Computed values

Q: What does transition-state theory on PBEsol give for a single Ag adatom at a triangular-microfacet step edge (B step) on the (111) face of Rh (remark: the same calculation in r2SCAN+rVV10 missed its lab check on barriers)?
A: The hopping rate per path for step descent at 25 °C is 5600 s⁻¹, the hopping rate per path for step descent at 100 °C is 270000 s⁻¹, the hopping rate per path for step descent at 250 °C is 2.2e+07 s⁻¹ and the hopping rate per path for step descent at 400 °C is 2.6e+08 s⁻¹.

Q: What does transition-state theory on r2SCAN+rVV10 with PBEsol's prefactor give for Mn/V(110), single adatom at a close-packed step (remark: this method missed its lab check on barriers; the program warned about an electronic state; functionals disagree on its spin)?
A: The hopping rate per path for step descent at 25 °C is 0.00015 s⁻¹, the hopping rate per path for step descent at 100 °C is 0.37 s⁻¹, the hopping rate per path for step descent at 250 °C is 2800 s⁻¹ and the hopping rate per path for step descent at 400 °C is 400000 s⁻¹.